Simulation summary

Within DFT (r2SCAN), monoclinic SrCa4S5 (C2/m, #12) is found to have a mh* at 14° from [101] of 0.90 mₑ, a b-axis hole effective mass of 0.91 mₑ and a mh* at 6° from [10−1] of 0.92 mₑ.
orthorhombic Ba2Ta2O7 (Imma, #74) was studied in DFT (r2SCAN), where its hole effective mass along c equals 1.7 mₑ, its b-axis hole effective mass equals 1.8 mₑ and its hole effective mass along the a axis equals 5.1 mₑ.